compound, case, method, remark, E_ads for reactive adsorption from the gas phase (negative if exothermic) [eV]
"atomic O adsorbed on Ge(111), with one H on each top Ge atom", "coverage 0.80 per nm², reacted: OH (with H from the surface, on Ge)", RPBE-D3//r2SCAN+rVV10, not checked against measurements; other products may be lower, -5.24
H2O adsorbed on bare Ta(110), "coverage 0.81 per nm², reacted: split into OH (on Ta) and H (on Ta), 1 O-H bond opened", vdW-DF2, the same calculation in r2SCAN+rVV10 missed its lab check; other products may be lower, -2.77